We ran r²SCAN with HSE06 band edges on interstitial W in sellaite (MgF2) (remark: a lower state may be missing; spin-orbit coupling matters here, and is left out; less sure for a partly filled d or f shell; an unsure finite-size correction; a charge may not be stable; the host's gap may be too narrow) and found that its transition level above valence band (+3/+2) is 5.83 eV, its transition level below conduction band (+3/+2) is 3.64 eV, its transition level above valence band (+2/+1) is 6.02 eV and its transition level below conduction band (+2/+1) is 3.45 eV.